Simulation summary

compound & case & method & shortest bond length Al-N [Å] & longest bond length Al-N [Å] & bond length Al-F (to the adsorbate) [Å] \\
\hline
bare AlN(10-10) surface & surface Al atom (bonded to 3 N, and to F of the adsorbate; 0.1 Å below the adsorbate-free surface's top heavy atom) beside intact adsorbed octafluorocyclobutane, coverage 1.08 per nm² & r2SCAN+rVV10 & 1.77 & 1.85 & 2.15 \\